Q: What does DFT-PBE give for Ru₂PtNiSi₄ (#6) (on the lattice of Ru2PtNiGe4)?
A: The average nearest-neighbor distance is 2.454 Å and the first-shell ⟨d⟩ at the Si site is 2.581 Å.

Task: estimate the DFT-PBEsol result for CoAg (#187) (spins alternating (0001) planes).
Answer: density of states within about 0.4 eV of the Fermi energy 1.194 states/eV per atom, largest on-site spin moment 1.763 Bohr magnetons and ΔE vs. the FM-initialized calculation 18.97 meV per Co atom

Q: What does DFT-PBEsol give for RuNiSi4 (R-3m) (at 6 GPa)?
A: The ΔV/V_0 is -3.311 %.

Q: What does AM05 give for Sn₅STe₄ (#139)?
A: The calculated VBM–CBM gap is 0.00 eV.

Q: What does rSCAN give for a sheet of Sn2S3Se?
A: The calculated VBM–CBM gap is 1.41 eV.

Q: What does MEAM (force field) give for Mn3CoNi8 (P4/mmm)?
A: The cell volume per atom is 11.3 Å^3/atom.

Task: estimate the DFT (LDA) result for Cs₃AgO (#194) (-3% biaxial strain in the (10-10) plane, other dimensions held).
Answer: E_strained − E_unstrained 7.687 meV/atom and average in-plane stress (σ_xx + σ_yy)/2 (tensile > 0) -1.270 GPa

Q: What does DFT-PBEsol give for pyrite-type CdSe2 (Pa-3) (+2% biaxial strain in the (001) plane)?
A: The harmonic average of the effective mass of holes over crystal directions is 0.398 m₀, the E_strained − E_unstrained is 3.757 meV/atom and the average in-plane stress (σ_xx + σ_yy)/2 (tensile > 0) is 1.288 GPa.